Simulation summary

With r2SCAN, we obtain for TaC [Fm-3m] (in tension along [111], other stresses relaxed) (remark: past the first instability in r2SCAN) a lateral strain normal to both the tensile axis and [1-10] at 27.5% elongation of -4.9 %, a lateral strain normal to both the tensile axis and [1-10] at 30% elongation of -5.5 %, a lateral strain normal to both the tensile axis and [1-10] at 32.5% elongation of -6.1 %, a lateral strain normal to both the tensile axis and [1-10] at 35% elongation of -6.8 %, a lateral strain normal to both the tensile axis and [1-10] at 37.5% elongation of -7.3 % and a lateral strain normal to both the tensile axis and [1-10] at 40% elongation of -7.9 %.
With r2SCAN, we obtain for an ordered alloy with tungsten at a site fraction x = 1/16 on the copper sublattice of Cu (copper) [Fm-3m, cubic] (neutral Cu₁₅W cell with Im-3m symmetry, [110] tension, lateral contraction and shears free to relax) a lateral strain ε_lat parallel to [001] at 1% axial extension of -0.9 %, a lateral strain ε_lat parallel to [001] at 2.5% axial extension of -2.3 %, a lateral strain ε_lat parallel to [001] at 5% axial extension of -4.9 %, a lateral strain ε_lat parallel to [001] at 6.2% axial extension of -6.4 %, a lateral strain ε_lat parallel to [001] at 6.9% axial extension of -7.2 % and a lateral strain ε_lat parallel to [001] at 7.5% axial extension of -7.9 %.